## KNbO₃ with the perovskite structure, R3m phase, (110) film, biaxial strain of 0%
r2SCAN+rVV10 results
remark: not checked against measurements; one mode may be slightly unstable
effective coordination number of Nb: 5.4
largest displacement of Nb from its ideal site: 0.18 Å
largest displacement of O from its ideal site: 0.01 Å